Computed values

formula	space group	functional	remark	magnetic moment [μB/atom]
CrAlO2	R-3m	DFT (r2SCAN)	-	0.00
TaV3Al12	P42/mnm	DFT (r2SCAN)	-	0.00
Mg3O2S	P3	r²SCAN+rVV10	-	0.00
Ru3TiB2	Pnma	DFT (r2SCAN)	-	0.00
W2Mo2Mn	P4/nmm	DFT (r2SCAN)	-	0.00
CrGe2O6	Fdd2	r²SCAN+U	the magnetic order is undecided	0.22
Cr2PdRb2Te4	P42/nnm	r²SCAN+rVV10	-	0.67
In2AuZr2	I4/mmm	DFT (r2SCAN)	-	0.00